monoclinic HfO2 (P21/c, no. 14), H_i-Sc_Hf, spin state with total moment 1 μB for defect charge -1 and 0 μB for defect charge -2
functional: DD-r²SCAN
remark: one charge is never the lowest (negative U); the pair isn't bound at some charges; one vibration describes it poorly; the carrier changes its orbital on the way; such barriers missed their lab check, and real ones can be far lower
Marcus capture barrier (electron capture at charge -1): 0.03 eV